{"formula": "CrRh4", "sg": "I4/m", "case": "+0.5% uniaxial strain along [100]", "xc": "r2SCAN meta-GGA", "density of states within about 0.2 eV of the Fermi energy [states/eV per atom]": 0.955, "spin polarization around the Fermi energy [%]": 24.26, "largest atomic spin magnetic moment [Bohr magnetons]": 2.862, "energy difference ΔE with respect to the unstrained lattice [meV/atom]": 0.314, "tension-positive uniaxial stress [GPa]": 1.465}
{"formula": "Ag2CuZn", "sg": "P4mm", "xc": "HSE06 hybrid DFT", "density of states within about 0.2 eV of the Fermi energy [states/eV per atom]": 0.256, "average vF [10⁵ m/s]": 11.55, "VRH shear modulus G [GPa]": 27.07, "VRH-averaged elastic modulus E [GPa]": 74.35, "elastic stiffness c11 [GPa]": 127.5, "elastic stiffness c12 [GPa]": 72.91}
{"formula": "NiAl5", "sg": "P-3m1", "xc": "HSE06 hybrid DFT", "density of states within about 0.2 eV of the Fermi energy [states/eV per atom]": 0.306}
{"formula": "TaVSi2As2", "sg": "P4mm", "xc": "HSE06 hybrid DFT", "density of states within about 0.2 eV of the Fermi energy [states/eV per atom]": 0.182, "VRH shear modulus G [GPa]": 119.9, "VRH-averaged elastic modulus E [GPa]": 291.7, "elastic stiffness c11 [GPa]": 325.9, "elastic stiffness c12 [GPa]": 92.15, "elastic stiffness c13 [GPa]": 82.61}